DFT results

compound	symmetry	theory	calculated energy gap [eV]
Ga$_2$N$_4$SiZn	I$\bar{4}$	DFT-HSE06	3.73